Calculated properties

Compound & Symmetry & Case & Theory & Remark & Result \\
\hline
BCl$_{3}$ adsorbed on a bare amorphous HfO$_{2}$ slab & - & coverage 0.84 per nm², reacted: split into BCl2 (on Hf and O) and Cl (on Hf), 1 B-Cl bond opened & rev-vdW-DF2//r²SCAN+rVV10 & not checked against measurements; one small patch, and a learned potential made the glass; other products may be lower & reactive adsorption energy from the gas (negative if exothermic) -3.00 eV \\
4H-silicon carbide & P6$_{3}$mc & complex of Sc at the Si position and a C vacancy, 4H polytype, charge 0, spin 1/2, on the hexagonal site of C and the quasi-cubic site of Si, about Cs symmetry, nucleus: Sc with 4 C at 2.13 to 2.91 Å, part of the defect, 2.84 Å from the atom with the most spin & DD-PBE0 on HSE06 geometries & transition-metal guests' couplings missed their lab check & scandium-45 isotropic hyperfine constant 7.54 MHz; (A$_{∥}$ − a$_{iso}$)/2 for the ⁴⁵Sc nucleus 13.0 MHz \\
fluorinated monoclinic HfO$_{2}$($\bar{1}$11) surface at a F coverage of 18.3 nm⁻² & - & reaction Hf(OCH3)* + F* + CH3OH(g) → Hf(OCH3)2* + HF(g) at a top Hf atom (originally bonded to 6 F; already out on the surface, 6.3 Å from its lattice site), rebuilt surface geometry, in-plane cell area 1.31 nm² & RPBE//r²SCAN+rVV10 & not checked against measurements; includes a rearrangement of the surface; the surface has many rebuilt forms, and lower ones may exist; the surface is metastable, as it has a lower form & ΔE of ligand uptake 0.71 eV \\
the reaction SiH3F* → SiH3* + F* on Si/Ti-terminated Ti5Si3(0001) & - & - & rev-vdW-DF2 & this method missed its lab check; the program warned about an electronic state; it probably has a faster way to split & activation energy from the adsorbed reactant 0.33 eV; transition-state energy referenced to the vapour-phase reactant -2.21 eV \\
wurtzite gallium nitride & - & complex of As at the N position and the N self-interstitial, total spin moment of 0 μB in the +3 charge state and 1 μB in the +2 charge state & DFT (r2SCAN) & it has rearranged away from the named sites; one charge is never the lowest (negative U); one vibration describes it poorly; from an extrapolated curve; such values missed their lab check & S$_{HR}$ in charge state +2, from the geometry of charge state +3 100 \\
bare monoclinic ZrO2(-111) & - & ordered monolayer of the carboxylic acid C12H24O3 (R-COOH → RCOO* + H*, R = 11-hydroxyundecyl, H* on a surface anion), 4.51 molecules per nm², 2 per cell & BEEF-vdW on rev-vdW-DF2 geometries & not checked against measurements & energy of reaction per attached molecule starting from the unfunctionalised substrate and the gas (negative if downhill) -2.17 eV \\
β-Ga2O3 & C2/m & Hf on Ga's site next to Mg on Ga's site, charge +1, spin 1/2, on the Ga site with 6 O at a mean 2.00 Å and the Ga site with 6 O at a mean 2.00 Å, about C1 symmetry, nucleus: Ga with 4 O at 1.81 to 1.92 Å, 1.92 Å from the atom with the most spin & hybrid DFT (HSE06) & the isotropic part lacks core polarization & ⁶⁹Ga A-tensor eigenvalue of least magnitude -71.2 MHz; ⁶⁹Ga A-tensor eigenvalue of intermediate magnitude -76.0 MHz; largest-magnitude principal value of the ⁶⁹Ga hyperfine tensor -79.0 MHz \\
AlN(0001), with NH2 on three in four of the top Al atoms and NH3 on the rest & - & C atom (bonded to 2 H, C and Al; one of 3 alike) of intact adsorbed AlEt3, coverage 1.00 per nm² & HSE06 ΔSCF on r²SCAN+rVV10 geometries & not checked against measurements; the slab has an unscreened polarization field & C 1s core-level shift vs. C bonded to 2 H, C and Al in gas-phase Al(C2H5)3 -2.32 eV \\
HfNI$_{2}$(a) → HfNI(a) + I(a) on HfN(100)-Hf/N & - & - & optB88-vdW//rev-vdW-DF2 & this method puts whole depositions too far uphill & surface reaction energy ΔE, each adsorbate in its own cell 0.31 eV \\
amorphous SiO$_{2}$ with 4.1 OH/nm² & - & band of the umbrella of CH3 bonded to C (mixed with the wag of CH2 bonded to C and N; 2 modes per cell) at the reacting site before the step O-H* + (O)2Hf(NEtMe)2* → (O)3Hf(NEtMe)* + HNEtMe (earlier: Hf(NEtMe)4 binds at O-H and loses NEtMe as HNEtMe, then the grafted group loses NEtMe as HNEtMe to another O-H), slab model with a cell area of 1.5 nm² & r²SCAN+rVV10 & such values missed their lab check in r2SCAN+rVV10; one small patch, and a learned potential made the glass & intensity-weighted band center in the harmonic approximation 1390 cm-1 \\
amorphous SiC:H dielectric whose H atomic fraction is 42% (represented by Si$_{40}$C$_{44}$H$_{60}$) & - & reaction Si-Si + CH3OH → Si-OCH3 + H-Si of one molecule with one Si-Si bond, representative site, bond length 2.47 Å, first shell of attacked Si: 3 C + 1 Si, first shell of leaving Si: 3 C + 1 Si at 94°, 119°, 126° to the bond & PBE0-D3(BJ) on r²SCAN+rVV10 geometries & the same calculation in r2SCAN+rVV10 missed its lab check on reaction energies; the glass is a bond-switching model & overall reaction energy from the free gas molecule and guest-free glass to the product (negative if downhill) 0.60 eV \\
N on O's site in amorphous In-Ga-Zn oxide (In:Ga:Zn = 2:3:1) & - & at an O site originally bonded to Ga at 1.81 Å, Ga at 1.87 Å, In at 2.25 Å & DFT (r2SCAN) & a learned potential made the glass; not checked against measurements, and a related check on crystals missed; a single hole may be bound too weakly; one site in one model & effective two-electron correlation energy (U_eff) -0.70 eV \\
luzonite-type Ga$_{0.75}$Al$_{0.25}$As & - & Ag at the Ga position, alloy with ordered site occupancies & r²SCAN with HSE06 band edges & - & ZPL energy for electron capture by the -1 charge state 0.86 eV; relaxation energy for electron capture in charge state -1 0.12 eV; mean energy of the phonons coupled to electron capture by a center of charge -1 26 meV; Huang–Rhys factor (lower bound) for electron capture in the -1 charge state 4.7; classical electron capture barrier ΔE$_{b}$ (initial charge -1) 1.10 eV; full width at half maximum of the emission band at 300 K for electron capture at charge -1 0.19 eV \\
alpha-Al2O3 & R-3c & C on Al's site, net spin 1 μB at charge +2 and 0 μB at charge +1 & DD-r²SCAN & from an extrapolated curve; such barriers missed their lab check, and real ones can be far lower & classical hole capture barrier at charge +1 from the configuration coordinate diagram 0.00 eV \\
a single W adatom on Cu(100) under 3% of biaxial compression & - & - & RPBE & not checked against measurements; the adatom is metastable, as it's lower once it enters or rearranges the surface; functionals disagree on its spin & adatom migration barrier for hopping in the most favourable direction 0.609 eV; E$_{exch}$, barrier for swapping with a top-layer atom 0.540 eV \\
wet-etch step in which HF and H$_{3}$O⁺ in water jointly break the Zr-O bond of the ZrO$_{2}$ cluster model Zr(OH)$_{3}$-OZr(OH)$_{3}$ & - & 1 M pre-complexed etchant, +3 explicit H2O, new metal-ligand bond forms first & LC-ωPBE-D3(BJ)/SMD//B3LYP-D4 & this method missed its lab check; includes the metal's uptake of water; the metal may hold too few waters; forms with a further bridge, which can be much lower, were left out & ΔG(INT1) at 25 °C relative to separated reactants (scissile bond intact, incoming non-water ligand coordinated to the metal) -168.3 kJ/mol; TS2 free energy vs. free reactants (2 H transfers, 25 °C) -130.9 kJ/mol; free energy of intermediate 2, with the bond unbroken and a new non-aqua ligand on the metal centre, relative to the isolated reactants at 25 °C -175.8 kJ/mol; TS3 free energy vs. free reactants (Zr-O bond rupture, 25 °C) -126.4 kJ/mol \\